Compound  Symmetry  Case  Method  Remark  Result
monoclinic CaCrF<sub>5</sub>  C2/c  bromine at the fluorine position (Br<sub>F</sub>) (site 2 of 3), 1 out of 20  DFT-LDA  -  net μ<sub>spin</sub> per cell 12 Bohr magnetons; max. atomic spin moment m<sub>s</sub> 2.977 Bohr magnetons
tetragonal V<sub>5</sub>Al<sub>3</sub> (100) surface  I4/mmm  slab thickness = 7.3 Å  r2SCAN meta-GGA  -  work function Φ 4.50 eV
Zr2ZnSi  Amm2  (010) surface, 9.5 Å film  r2SCAN meta-GGA  -  work function Φ 3.81 eV
CaAl2O4  P21/m  C substituting for O (site 3 of 4), 12.5% C  DFT (PBEsol)  doubtful  calculated largest energy gap near the Fermi level 2.115 eV